Computed values

Task: estimate the r2SCAN+U result for RhVO4 (Cmm2).
Answer: bulk modulus 219 GPa

Q: What does r2SCAN give for Cl2Cr (Pnnm, #58)?
A: The bulk modulus is 20 GPa.

Task: estimate the r2SCAN result for Ac2O7Si2 (P21/c, #14).
Answer: bulk modulus 90 GPa

Q: What does r2SCAN give for Li5N4Rh (P4/m, #83)?
A: The bulk modulus is 104 GPa.

Q: What does r2SCAN give for AlIn3P4 (I-42m, #121)?
A: The bulk modulus is 74 GPa.

Task: estimate the r2SCAN+U result for LaNi3O6 (C2/m, #12).
Answer: bulk modulus 128 GPa

Task: estimate the r2SCAN result for MgCu4Sn (F-43m).
Answer: bulk modulus 116 GPa

Task: estimate the r2SCAN result for In3O2 (R-3m).
Answer: bulk modulus 62 GPa

Task: estimate the r2SCAN result for Fe2Ga3N5 (Imm2, #44).
Answer: bulk modulus 185 GPa

Q: What does r2SCAN give for Ga4Te11Zn9 (Cm, #8)?
A: The bulk modulus is 47 GPa.

Q: What does PBEsol give for As3CsHf2Te6Zr4 (C2/m, #12)?
A: The bulk modulus is 28 GPa.

Q: What does r2SCAN+U give for O6Pb2Ti (P42/mnm, #136)?
A: The bulk modulus is 172 GPa.

Task: estimate the r2SCAN result for TaCu3 (P4/mmm).
Answer: bulk modulus 170 GPa

Q: What does r2SCAN give for CoPtSi (Pnma)?
A: The bulk modulus is 230 GPa.

Task: estimate the r2SCAN result for Co4HfSc (F-43m, #216).
Answer: bulk modulus 156 GPa

Q: What does r2SCAN+U give for Cu2O3 (Fdd2, #43)?
A: The bulk modulus is 116 GPa.

Task: estimate the r2SCAN+rVV10 result for BHN (Cm, #8).
Answer: bulk modulus 48 GPa

Task: estimate the r2SCAN result for Os2RuSnTa2TiW3 (P4/nmm, #129).
Answer: bulk modulus 270 GPa

Task: estimate the r2SCAN result for O3Tl4 (P21/m, #11).
Answer: bulk modulus 17 GPa